DFT-r2SCAN run on NaAg(NO2)2 (sodium silver nitrite) [Cm] finished: ΔHf = -0.5 eV/atom
r2SCAN+rVV10 run on MnCoPt2 [I-4m2] finished: ΔHf = -0.3 eV/atom
DFT-r2SCAN run on KHF2 (potassium acid fluoride) [Cmc21] finished: ΔHf = -2.4 eV/atom [lab value: KHF2 (I4/mcm): formation enthalpy = -927.7 kJ/mol, or -2.404 eV/atom (298.15 K)]
DFT-r2SCAN run on Ba2(CO3)(TeO3) [Pm] finished: ΔHf = -2.3 eV/atom
DFT-r2SCAN run on Ca2LuRuO6 [P1] finished: ΔHf = -2.7 eV/atom
r2SCAN+rVV10 run on VMoF6 [R-3] finished: ΔHf = -3.0 eV/atom
DFT-PBE run on BaGeSi [P213] finished: ΔHf = -0.4 eV/atom
DFT-r2SCAN run on CsKLiAlF6 [F-43m] finished: ΔHf = -3.4 eV/atom
r2SCAN+rVV10 run on Tl2AgAuCl4 [P42/mcm] finished: ΔHf = -0.9 eV/atom
DFT-r2SCAN run on RuRhGa2 [Fm-3m] finished: ΔHf = -0.6 eV/atom
HSEsol run on LiMg2AlTe4 [I-4] finished: ΔHf = -0.9 eV/atom
DFT-r2SCAN run on Mn5VO8 [F-43m] finished: ΔHf = -2.1 eV/atom
DFT-r2SCAN run on HgIn2S4 (mercury thioindate) [P-42c] finished: ΔHf = -0.6 eV/atom
DFT-r2SCAN run on Li5Ca2Zr3N7 [R3m] finished: ΔHf = -1.3 eV/atom
DFT-PBE run on AgAsS2 [P21/c] finished: ΔHf = -0.1 eV/atom
DFT-r2SCAN run on YbCu2Si2 [I4/mmm] finished: ΔHf = -0.5 eV/atom